According to DFT-PBEsol, C3 Ge3 Hf1 Si5 (P3m1) has a cell length a of 3.055 Å, a cell length c of 21.70 Å, a crystallographic density Dx of 5.424 g/cc and an average distance from each atom to its closest neighbor of 2.180 Å.
At the DFT-PBEsol level, K2BaGeO4 (I-4) (at 12 GPa) shows a me* of 0.41 m_0.
At the DFT-r2SCAN level, Co3 F14 Sr4 (P-62m) shows a largest on-site spin moment of 2.740 μ_B.
At the DFT-PBEsol level, Bi1 Ge2 Sc3 Te8 (Pm) shows a mean atomic volume of 30.8 A^3/atom.
According to rigid-ion Morse (force field), ordered Ge0.25Si0.75O2 (P2/m) has a shear modulus (VRH average) of 145.4 GPa, a Hill-averaged Young's modulus of 375.3 GPa, a Hill-averaged Poisson ratio of 0.290, a longitudinal wave velocity of the polycrystalline aggregate of 10.37 km s⁻¹, a transverse sound velocity vt of the polycrystalline aggregate of 5.635 km s⁻¹ and a Debye temperature derived from elastic moduli of 913.3 K.
At the rSCAN level, ordered W0.5Mo0.5PBr (P-6m2) shows a D(E) averaged from about 0.2 eV below to about 0.2 eV above EF of 1.025 states/eV per atom.
At the MACE-MPA-0 (machine-learned potential) level, Ni1 S2 Sn1 (P-3m1) shows an incompressibility of 76 GPa.
According to PET-OMat-S+D3(BJ) (machine-learned potential), Hf2 S6 Zr1 (C2/m) (-3% biaxial strain in the (001) plane) has a lowest ω_opt(Γ) (< 0 if imaginary) of 56.72 1/cm.
According to LDA (VWN), Sn2PbSi (Pmm2) (+0.75% biaxial strain in the (001) plane) has a mean Fermi velocity ⟨vF⟩ of 5.495 10⁵ m/s.
At the DFT-PBEsol level, beta-tridymite silicon dioxide (+2% biaxial strain in the (0001) plane, other dimensions held) shows an average distance from each atom to its closest neighbor of 1.629 Å, a smallest first-neighbour distance of silicon of 1.623 Å and a longest Si bond length in the first coordination shell of 1.634 Å.
At the MACE-MPA-0+D3(BJ) (machine-learned potential) level, Ag1 As1 Br4 (C2/m) shows a ΔEf of -0.64 eV atom⁻¹.
According to rVV10, Ge2 P1 S5 V1 (P3m1) has a mean atomic volume of 19.5 A^3/atom.
According to PET-OMAD-S (machine-learned potential), Co3ZnSi5 (P3m1) (+2.4% biaxial strain in the (0001) plane) has an E(ε) − E(0) of 12.45 meV per atom and an average in-plane normal stress (+ tensile, − compressive) of 6.211 GPa.
According to GFN1-xTB (tight binding), Ag2 I3 (R-3c) (at 4.5 GPa) has a D(E) averaged from about 0.2 eV below to about 0.2 eV above EF of 0.782 states/eV per atom.
According to HSE06@PBE, ordered SrZr0.5Hf0.5O3 (P4mm) has a calculated lowest direct band-gap energy E_dir of 5.689 eV.
At the DFT-PBE level, PdNi7 (Pmmm) (+1.5% biaxial strain in the (001) plane) shows a mean atomic volume of 11.7 A^3/atom.